{"compound": "MgTi2O4", "space_group": "Cmcm", "method": "DFT-r2SCAN", "volume [A^3/atom]": 9.8}
{"compound": "FeGeMn", "space_group": "#59", "system": "P = 4 GPa", "method": "DFT-PBEsol", "magnetization M [Bohr magnetons per atom]": 1.55}
{"compound": "HfMoNb", "space_group": "#156", "method": "SCAN+rVV10", "density of states within about 0.2 eV of the Fermi energy [states/eV per atom]": 0.921, "⟨vF⟩ [10⁵ m/s]": 4.268, "relative energy vs. the P4/nmm polymorph [meV/atom]": 18.03}
{"compound": "Al4IrNi2Ru", "space_group": "#25", "system": "biaxially strained by +1.5% in the (001) plane", "method": "DFT-r2SCAN", "lattice parameter along the a axis [angstrom]": 3.027, "lattice parameter b [angstrom]": 4.174, "lattice parameter c [angstrom]": 8.130, "crystal density [g cm⁻³]": 8.383, "mean nearest-neighbour distance [angstrom]": 2.501, "smallest first-neighbour distance of iridium [angstrom]": 2.532}
{"compound": "Ge2Bi2S2Te3", "space_group": "R3m", "system": "+0.8% biaxial strain in the (0001) plane", "method": "r²SCAN+rVV10", "electron effective mass m* [m0]": 0.23}
{"compound": "Co2InNi2U", "space_group": "#44", "method": "MACE-MPA-0 (machine-learned potential)", "Voigt–Reuss–Hill shear modulus [GPa]": 25.39, "Hill-averaged Young's modulus [GPa]": 72.08, "isotropic Poisson ratio (VRH)": 0.419, "speed of sound (longitudinal, polycrystalline) [km s⁻¹]": 4.039, "polycrystalline shear wave velocity [km s⁻¹]": 1.504, "θD from elastic constants [K]": 208.4}
{"compound": "ordered Zr0.5Hf0.5S1.75Se0.25", "space_group": "#8", "method": "DFT-HSE06", "volume [A^3/atom]": 23.7}
{"compound": "Fe2GeZn3", "space_group": "#194", "method": "SevenNet-l3i5 (machine-learned potential)", "elastic tensor component C44 [GPa]": 10.76, "isotropic Poisson ratio (VRH)": 0.428, "speed of sound (longitudinal, polycrystalline) [km s⁻¹]": 4.784, "polycrystalline shear wave velocity [km s⁻¹]": 1.699, "θD from elastic constants [K]": 238.6}